Simulation summary

Formula & Case & Method & Remark & Switching barrier [meV per formula unit] & Energy of the reversed state relative to the start, with the dopants left in place [meV per formula unit] & Spontaneous polarization (half the charge switched along c) [μC/cm²] \\
\hline
polar orthorhombic (Pca21) HfO2 with Gd on 6.25% of the cation sites, Si on 3.12% of the cation sites and compensating vacancies on 1.56% of the O sites & stress-free, one quasi-random Hf29Gd2SiO63 cell, uniform polarization reversal with oxygen crossing the cation planes, through Pbcm & DFT (r2SCAN) & not checked against measurements & 160.5 & 12.0 & 71.6 \\